{"compound": "S-doped Ru (11-24) GB (interstitial site 2)", "method": "r²SCAN (VASP, on a learned potential's structure, coarse mesh, grain ang: 14, relaxed ang: 9)", "segregation energy per defect [eV]": -1.95, "grain boundary energy per unit area [J m⁻²]": 1.04}